{"formula": "C12H14CoN4O5Se2", "sg": "P-1, No. 2", "xc": "r2SCAN+rVV10", "electron effective mass m* [m0]": 7.90}